According to optB88-vdW, Li3AgBe4P4 (I4mm, No. 107) (remark: doubtful: it includes the strain energy of another functional's geometry) has an E_mix (ref. LiBeP and AgBeP, both P4/nmm) of -0.315 meV per atom.